DFT results

At the ωB97M-V/C-PCM//B3LYP-D4 level, the reaction of H3O⁺(aq) with the SiO2 model cluster SiF3-OSi(OH)3 that hydrolyzes the Si–O bond (2 additional explicit H₂O, etchant at 1 mol L⁻¹, associative reaction path) (remark: this method missed its lab check; probably too high, as the hydronium must stay beside the bond) shows a free energy ΔG of the fourth reaction intermediate referenced to infinitely separated reactants (adduct, 25 °C) of 64.0 kJ mol⁻¹, a free energy of TS5 (Si-O bond breaking) at 25 °C with respect to the separated reactants of 73.4 kJ mol⁻¹ and a relative Gibbs energy of the post-reaction complex (25 °C, separated reactants as zero) of 47.8 kJ mol⁻¹.
At the ωB97M-V/SMD//B3LYP-D4 level, the aqueous cleavage of the Ge-O bond of Ge(OH)F2-OSiH3 (a cluster model of SiGe's oxide) by H2O2 (keeping its O-O bond) (3 further explicit waters, etchant at 1 mol/L, associative path) (remark: this method missed its lab check) shows a free energy ΔG of the fourth reaction intermediate referenced to infinitely separated reactants (adduct, 25 °C) of 14.9 kJ mol⁻¹, a free energy of TS5 (Ge-O bond breaking) at 25 °C with respect to the separated reactants of 32.2 kJ mol⁻¹ and a relative Gibbs energy of the post-reaction complex (25 °C, separated reactants as zero) of 21.8 kJ mol⁻¹.
According to ωB97M-V/SMD//B3LYP-D4, the aqueous cleavage of the Si-N bond of Si(SiH3)2(NH2)-NHSiH3 (a cluster model of silicon-rich nitride) by water (helped by H3PO4) (3 additional explicit H₂O, etchant at 1 mol L⁻¹, associative reaction path) (remark: this method missed its lab check) has a free energy ΔG of the fourth reaction intermediate referenced to infinitely separated reactants (adduct, 25 °C) of -11.0 kJ mol⁻¹, a free energy of TS5 (Si-O bond breaking) at 25 °C with respect to the separated reactants of 10.5 kJ mol⁻¹, a Gibbs free energy of the fifth intermediate (adduct) relative to the separated reactants at 25 °C of -10.3 kJ mol⁻¹ and a relative Gibbs energy of the post-reaction complex (25 °C, separated reactants as zero) of -25.8 kJ mol⁻¹.